First-principles data

tetragonal Ca3MgS4 (P4/mmm, no. 123) by r2SCAN → rms displacement at 298 K (Ca, c) 0.089 Å, rms displacement at 298 K (Ca, perpendicular to c) 0.085 Å, rms displacement at 298 K (Mg, c) 0.099 Å, rms displacement at 298 K (Mg, perpendicular to c) 0.193 Å, rms displacement at 298 K (S, c) 0.088 Å, rms displacement at 298 K (S, perpendicular to c) 0.099 Å